DFT results

r²SCAN predicts that Ce₃Ga₄Cl (I4/mcm) has a number of 5d electrons per cerium atom in filled states of 2.0, an occupied Ce 5d band centre relative to EF of -2.49 eV, a number of 4f electrons per cerium atom in filled states of 1.2, an occupied Ce 4f band centre relative to EF of -0.48 eV, a number of 4s electrons per gallium atom in filled states of 1.1 and an occupied Ga 4s band centre relative to EF of -6.25 eV.
r²SCAN predicts that La₃Zn₂Al (P-3m1) has an imaginary part of the dielectric constant due to interband transitions at 3 eV of 9.1 and an imaginary part of the dielectric constant due to interband transitions at 5 eV of 5.3.
r2SCAN+rVV10 gives Ba₅PtAs₂O (Cmc2₁) an electron effective mass m* of 1.10 m_e.
r²SCAN predicts that Y₂RuAl₃ (R-3m) has a number of 4d electrons per yttrium atom in filled states of 2.1, an occupied Y 4d band centre relative to EF of -2.05 eV, a number of 4d electrons per ruthenium atom in filled states of 7.5, an occupied Ru 4d band centre relative to EF of -1.93 eV, a number of 3p electrons per aluminum atom in filled states of 2.3 and an occupied Al 3p band centre relative to EF of -2.87 eV.
r²SCAN gives Mg₂InSbN₄ (Pmn2₁) an elastic stiffness constant C11 of 246 GPa, an elastic stiffness constant C12 of 92.9 GPa, an elastic stiffness constant C13 of 78.9 GPa, an elastic stiffness constant C22 of 217 GPa, an elastic stiffness constant C23 of 79.1 GPa and an elastic stiffness constant C33 of 219 GPa.
r²SCAN gives BaMg₄Au₂ (P4₂/mnm) a mean atoms-in-molecules (AIM) charge on Ba of 1.23 e, a mean atoms-in-molecules (AIM) charge on Mg of 1.21 e and a mean atoms-in-molecules (AIM) charge on Au of -3.03 e.
r²SCAN predicts that Mg4TiN4 (P-1) has a number of 3d electrons per titanium atom in filled states of 2.4, a centroid of the occupied Ti 3d PDOS (E_VBM = 0) of -2.23 eV, a number of 2p electrons per nitrogen atom in filled states of 4.7 and a centroid of the occupied N 2p PDOS (E_VBM = 0) of -1.82 eV.
r2SCAN+U predicts that BaCrF₅ (C2/c) has an effective hole mass parallel to a of 20 m_e and a hole effective mass along the b axis of 34 m_e.
r²SCAN gives Sr₂NiIrZn₆ (R-3m) a magnitude of CQ(Ni) of 1.70 MHz, a highest pure quadrupole resonance frequency of nickel of 0.848 MHz, a principal component of the electric field gradient at the zinc site of -12.7 ×10²¹ V/m², a Zn quadrupolar asymmetry parameter ηQ of 0.07, a magnitude of CQ(Zn) of 37.4 MHz and a highest pure quadrupole resonance frequency of zinc of 11.2 MHz.
r²SCAN gives Ti₂Ni₃Zn (P4/mmm) a number of 3d electrons per titanium atom in filled states of 2.9, an occupied Ti 3d band centre relative to EF of -2.47 eV, a number of 3d electrons per nickel atom in filled states of 8.8, an occupied Ni 3d band centre relative to EF of -2.46 eV, a number of 3d electrons per zinc atom in filled states of 10 and an occupied Zn 3d band centre relative to EF of -7.53 eV.
r²SCAN gives Sr₄MgRu₃O₁₂ (Im-3m) a magnitude of CQ(Mg) of 1.98 MHz, a highest pure quadrupole resonance frequency of magnesium of 0.595 MHz, a principal component of the electric field gradient at the ruthenium site of -15.1 ×10²¹ V/m², a Ru quadrupolar asymmetry parameter ηQ of 0.57, a magnitude of CQ(Ru) of 168 MHz and a highest pure quadrupole resonance frequency of ruthenium of 47.8 MHz.
r²SCAN gives Nb2CS MAX phase (P63/mmc) an imaginary part of the dielectric constant due to interband transitions at 0.5 eV of 52, an imaginary part of the dielectric constant due to interband transitions at 0.75 eV of 48, an imaginary part of the dielectric constant due to interband transitions at 1 eV of 49, an imaginary part of the dielectric constant due to interband transitions at 1.25 eV of 52, an imaginary part of the dielectric constant due to interband transitions at 1.5 eV of 33 and an imaginary part of the dielectric constant due to interband transitions at 2 eV of 15.
r2SCAN+rVV10 predicts that C₈H₈FNO₂ (P2₁/c) has an average volume per atom of 9.1 Å³ per atom.
r2SCAN+rVV10 shifted to the HSE06 gap predicts that Sr(NH₃)₂Br₂ (C2/m) has an absorption threshold for vertical transitions at α = 1 μm⁻¹ of 5.74 eV, a theoretical energy difference ΔE (absorption onset minus band gap) of 0.06 eV, an absorption threshold for vertical transitions at α = 10 μm⁻¹ of 6.57 eV, a direct absorption coefficient at 589 nm of 0.00 per μm and a theoretical maximum power conversion efficiency of a 0.5 μm thick solar cell from direct absorption of 0.0 %.
r²SCAN gives BaAg(SO4)2 (P-1) a number of 2p electrons per oxygen atom in filled states of 4.9 and a centroid of the occupied O 2p PDOS (E_VBM = 0) of -3.19 eV.
r²SCAN gives rubidium neodymium tetraphosphate (C2/c) (remark: 4f levels left out) a ΔE_hull of 0.0 meV atom⁻¹ and a ρ of 3.59 g/cm^3.